First-principles data

| Formula | Space group | Case | Method | Remark | CBM depth below vacuum [eV] |
|---|---|---|---|---|---|
| Cu2SnBr6 | R-3 | sheet, 4 layers | DFT (LDA) | - | 5.74 |
| O4 Ta1 Ti1 | #14 | (010) face, slab thickness = 9.4 Å | HSE12s | - | 4.11 |
| Ga6Te3SeS2 | Cm | sheet, 2 layers | HLE16 | doubtful | 4.45 |
| lithium chloride (LiCl) | - | film with its surfaces parallel to the (110) planes, thickness of about 12 Å, with substitution of the outermost Li by Cu | MS-PBEl | - | 3.47 |